First-principles data

DFT-r2SCAN gives Co hopping between interstitial positions in 4H-SiC (path: the lowest for long-range travel within one plane, charge 0) (remark: the supercell may bias an open shell's anisotropy; not checked against measurements) a slope of migration energy vs. tensile biaxial strain in the (001) plane of -133 meV/%, a lowest (signed) strain coefficient of the migration energy among orientations, under uniaxial tension along [100] of -123 meV/% and a max. dE_m/dε over orientations (uniaxial stress ∥ [100], tensile ε > 0) of 28 meV/%.